Simulation summary

When TiAu3NaTe4 (No. 215) is calculated with DFT (PBEsol), the heat of formation is -0.38 eV/atom. When MgPb3O (No. 221) is calculated with r2SCAN+rVV10, the heat of formation is -0.31 eV/atom. When HgIn2Te2 (No. 11) is calculated with r2SCAN meta-GGA (remark: doubtful: this method may have relaxed the cell to another structure than the given one), the heat of formation is -0.27 eV/atom. When NaYIn2I6 (R3) is calculated with WC (remark: doubtful: it includes the strain energy of another functional's geometry), the heat of formation is -1.13 eV/atom.